First-principles data

norbergite (Mg3SiO4F2) by r2SCAN+rVV10 -> computed E_gap 6.11 eV
MnCo2Ga3 (P4/mmm) by r2SCAN+DMFT at 600 K with a fixed double counting, paramagnetic -> DMFT-calculated electronic gap of the paramagnet 0.0 eV, instantaneous local moment from dynamical mean-field theory 3.106 Bohr magnetons, DMFT local moment m_loc on long timescales 2.72 Bohr magnetons
(21-30)-oriented Zr5Sn3Si surface (P63/mcm, no. 193) by DFT-r2SCAN -> surface energy σ 1.62 J/m^2
Mg2RuH6 (Fm-3m, no. 225) by DFT-HSE06 -> computed E_gap 4.53 eV